Computed values

According to r2SCAN+rVV10//rev-vdW-DF2, H2* on Mo(321) (remark: the same calculation in rev-vdW-DF2 missed its lab check on binding energies) has a harmonic free energy of adsorption at 10 Pa (200 °C) of 0.39 eV, a harmonic free energy of adsorption at 10 Pa (300 °C) of 0.59 eV and a harmonic free energy of adsorption at 10 Pa (400 °C) of 0.78 eV. According to optB88-vdW//rev-vdW-DF2, CH3CH2CH3* on Ru(0001) (remark: the same calculation in rev-vdW-DF2 missed its lab check on binding energies) has a harmonic free energy of adsorption at 10 Pa (200 °C) of 0.59 eV, a harmonic free energy of adsorption at 10 Pa (300 °C) of 0.80 eV and a harmonic free energy of adsorption at 10 Pa (400 °C) of 1.02 eV.